Simulation summary

Within r2SCAN, a vacancy of Ge next to interstitial H in α-quartz GeO2 (P3121) (charge 0, C1 symmetry, atom: the defect's H, with 1 O as neighbours) is found to have a maximum eigenvalue of the atom's 3×3 on-site Hessian block (all other atoms frozen) of 46.8 eV/Å², an intermediate principal value of the onsite force-constant tensor Φ$_{ii}$ (all other atoms clamped) of 2.74 eV/Å², a lowest eigenvalue of the single-atom Hessian (all other atoms frozen) of 0.98 eV/Å² and an E$_{ZP}$(H) − E$_{ZP}$(D) in the harmonic approximation of 86 meV.
A phosphorus antisite on the indium site paired with cadmium at the indium position in zinc-blende indium phosphide (charge +1, Cs symmetry, atom: the defect's P, with 4 P as neighbours) was studied in r2SCAN (remark: further local modes may be missing), where its maximum eigenvalue of the atom's 3×3 on-site Hessian block (all other atoms frozen) equals 12.5 eV/Å², its intermediate principal value of the onsite force-constant tensor Φ$_{ii}$ (all other atoms clamped) equals 11.4 eV/Å² and its lowest eigenvalue of the single-atom Hessian (all other atoms frozen) equals 11.3 eV/Å².
Interstitial carbon paired with a sulfur substitutional in diamond cubic silicon (Fd-3m) (charge +1, Cs symmetry, atom: the defect's S, with 1 C and 2 Si as neighbours) was studied in r2SCAN, where its maximum eigenvalue of the atom's 3×3 on-site Hessian block (all other atoms frozen) equals 23.8 eV/Å², its intermediate principal value of the onsite force-constant tensor Φ$_{ii}$ (all other atoms clamped) equals 12.0 eV/Å² and its lowest eigenvalue of the single-atom Hessian (all other atoms frozen) equals 4.03 eV/Å².
Silicon at the boron position paired with carbon at the boron position in cubic boron nitride (charge 0, Cs symmetry, atom: the defect's C, with 3 N and 1 Si as neighbours) was studied in r2SCAN, where its maximum eigenvalue of the atom's 3×3 on-site Hessian block (all other atoms frozen) equals 42.5 eV/Å², its intermediate principal value of the onsite force-constant tensor Φ$_{ii}$ (all other atoms clamped) equals 41.8 eV/Å² and its lowest eigenvalue of the single-atom Hessian (all other atoms frozen) equals 27.7 eV/Å².
B on Si's site next to P on Si's site in 4H-SiC (P63mc) (4H polytype, charge 0, Cs symmetry, atom: the defect's B, with 4 C as neighbours) was studied in r2SCAN (remark: the defect has a further local mode, which wasn't calculated), where its maximum eigenvalue of the atom's 3×3 on-site Hessian block (all other atoms frozen) equals 17.0 eV/Å², its intermediate principal value of the onsite force-constant tensor Φ$_{ii}$ (all other atoms clamped) equals 15.8 eV/Å² and its lowest eigenvalue of the single-atom Hessian (all other atoms frozen) equals 12.6 eV/Å².
Within r2SCAN, interstitial hydrogen paired with silicon at the yttrium position in C-type yttria (charge 0, C3 symmetry, atom: the defect's H, with 1 Si as neighbours) (remark: the structure may be metastable in r2SCAN) is found to have a maximum eigenvalue of the atom's 3×3 on-site Hessian block (all other atoms frozen) of 19.7 eV/Å², an intermediate principal value of the onsite force-constant tensor Φ$_{ii}$ (all other atoms clamped) of 2.98 eV/Å², a lowest eigenvalue of the single-atom Hessian (all other atoms frozen) of 2.94 eV/Å² and an E$_{ZP}$(H) − E$_{ZP}$(D) in the harmonic approximation of 73 meV.
O on N's site next to S on N's site in wurtzite AlN (P63mc) (charge 0, C1 symmetry, atom: the defect's O, with 3 Al as neighbours) was studied in r2SCAN, where its maximum eigenvalue of the atom's 3×3 on-site Hessian block (all other atoms frozen) equals 27.2 eV/Å², its intermediate principal value of the onsite force-constant tensor Φ$_{ii}$ (all other atoms clamped) equals 17.9 eV/Å² and its lowest eigenvalue of the single-atom Hessian (all other atoms frozen) equals 5.14 eV/Å².
Within r2SCAN, interstitial fluorine paired with an arsenic substitutional in diamond-cubic germanium (at the measured lattice, charge 0, C3v symmetry, atom: the defect's F, with 4 Ge as neighbours) (remark: the cell may be too small) is found to have a maximum eigenvalue of the atom's 3×3 on-site Hessian block (all other atoms frozen) of 6.74 eV/Å², an intermediate principal value of the onsite force-constant tensor Φ$_{ii}$ (all other atoms clamped) of 3.58 eV/Å² and a lowest eigenvalue of the single-atom Hessian (all other atoms frozen) of 3.54 eV/Å².